| formula | symmetry | system | measured | method | remark | hole mass (harmonic mean over directions) [m_e] |
|---|---|---|---|---|---|---|
| H5As3O10 | #2 | ultrathin sheet, 2L | - | r²SCAN+D4 | doubtful | 7.865 |
| alpha-SnSe | Pnma | - | hole mass = 0.15 m_e (orthorhombic, density-of-states) | GLLB-SC | - | 0.269 |